DFT results

crystal, symmetry, system, functional, result
(110)-oriented tetragonal Sb4V5 surface, I4/m, "outermost layer Sb, subsurface V", DFT-r2SCAN, vacuum work function 4.57 eV
orthorhombic ordered Cd0.5Zn0.5S, Pmc21, "vanadium dopant on a Zn site, in the growth regime where the defect forms most readily", r2SCAN with HSE06 band edges, defect formation energy at the valence band maximum (q = +3) -0.66 eV; defect formation energy at the valence band maximum (q = +2) -0.94 eV; defect formation energy at the valence band maximum (q = +1) -0.73 eV; defect formation energy at the valence band maximum (q = 0) 1.18 eV; defect formation energy at the valence band maximum (q = -1) 4.68 eV